Computed values

LaCrSi$_2$ (space group No. 63) by r²SCAN => max. atomic-sphere spin moment m$_s$ 3.17 Bohr magnetons
Na3LaCe2Se6 (space group C2/m) by r2SCAN+rVV10 => max. atomic-sphere spin moment m$_s$ 1.01 Bohr magnetons
La$_2$RuN$_3$ (space group No. 71) by r²SCAN => max. atomic-sphere spin moment m$_s$ 0.99 Bohr magnetons
Mn$_3$Rh$_2$Pt (space group No. 164) by r²SCAN => max. atomic-sphere spin moment m$_s$ 3.98 Bohr magnetons